With DFT-HSE06, we obtain for K2PdSb2 (Cmcm) a calculated least direct gap of 1.45 eV and a calculated band gap with spin-orbit coupling of 1.20 eV.

Calculations on cubic LiMgNiSb (F4̄3m) with DFT-r2SCAN yield a density of 5.70 g/cm³, an energy above competing phases of 157 meV/atom, a cohesive energy of 2.99 eV/atom and a states at Fermi level of 0.10 per eV per atom.

With r2SCAN+rVV10, we obtain for half-Heusler LuNiBi a formation energy of -0.7 eV/atom.

With DFT-r2SCAN, we obtain for trigonal RbFeCoH₆ (P3m1) a density of 2.40 g/cm³, an energy above competing phases of 113 meV/atom and a cohesive energy of 2.71 eV/atom.